Computed values

| compound | symmetry | method | remark | magnetic moment [μB/atom] |
|---|---|---|---|---|
| orthorhombic PbZrO3 | - | HSE06 | - | 0.0 |
| Pt2Bi3Te | P-3m1 | r2SCAN+D4 | - | 0.0 |
| GdCu2Zn | P6_3/mmc | r2SCAN | - | 1.9 |
| Sr2MgWO6 | P2_1/c | r2SCAN+rVV10 | - | 0.0 |
| ZnBeTe2 | I-42d | r2SCAN | - | 0.0 |
| LiLaSb | P4/nmm | r2SCAN+rVV10 | - | 0.0 |
| MnF3 | C2/c | r2SCAN+U | - | 1.0 |
| NbBO4 | I-4 | r2SCAN | - | 0.0 |
| CaRh2O4 | Pnma | r2SCAN | - | 0.0 |
| CsRb2SiF7 | P4/mbm | r2SCAN | - | 0.0 |
| Co2TaGa | Fm-3m | r2SCAN+rVV10 | - | 0.5 |
| NiSO4 | Cmcm | r2SCAN+U | - | 0.0 |
| CaLa4N4 | I4/m | r2SCAN+rVV10 | the magnetic order is undecided | 0.1 |
| MnSn2Se4 | R-3m | r2SCAN+rVV10 | - | 0.0 |
| Ta6Cr3Co3C2 | Imm2 | r2SCAN | - | 0.4 |
| V3MoO6 | R3 | HSE06 | - | 0.0 |
| NbPSe | Immm | r2SCAN | - | 0.0 |
| WN2 | Fd-3m | r2SCAN | - | 0.0 |
| CoZr6Cl15 | Im-3m | r2SCAN+rVV10 | - | 0.0 |
| Sr3GeO | Pnma | r2SCAN+rVV10 | - | 0.0 |
| Sc3Hf2Sb3 | Pnma | r2SCAN+rVV10 | - | 0.0 |
| Sc12Ni6Sn | Im-3 | r2SCAN | the magnetic order is undecided | 0.1 |
| VSb3C8N8H20F24 | P1 | r2SCAN+rVV10 | - | 0.0 |
| Sr2RhHfO6 | P21/c | r2SCAN | - | 0.1 |